Calculated properties

r2SCAN run on orthorhombic CuF2 (copper(II) fluoride) (Cmmm, #65) finished: VB effective density of states at 300 K = 1.9e+20 cm^-3, energy separation to the next valence band of the same spin = 0.46 eV